Simulation summary

monoclinic Rb3(SeO4)2 (space group C2) by DFT-r2SCAN -> enthalpy of formation -1.28 eV/atom
tetragonal ZrNi4Zn8 (space group I4/mmm) by DFT-r2SCAN -> enthalpy of formation -0.27 eV/atom
tetragonal Nb2Ni2Sn (space group P42/mnm) by DFT-r2SCAN -> enthalpy of formation -0.26 eV/atom
monoclinic Ra5TeS4 (space group C2/m) by r2SCAN+rVV10 -> enthalpy of formation -2.20 eV/atom